At the rev-vdW-DF2 level, the reaction Rh(acac)(CO)2* → Rh(CH3C(O)CHC(CH2)O)(CO)2* + H* on Rh(111) precovered with 11.4 Al per nm² (1.57 nm² cell, acac: acetylacetonate) (remark: the layer has a lower arrangement that the search missed; the surface itself rearranges; the search may have missed a lower arrangement of the layer; further bonds break past the saddle) shows a breaking C-H bond distance at the TS of 1.64 Å, a rigid-slab imaginary frequency at the first-order saddle point, given as a positive number of 737 cm-1, a net Bader charge on the adsorbate in the activated complex of -3.64 e and a ZPE correction to the forward barrier of -0.16 eV.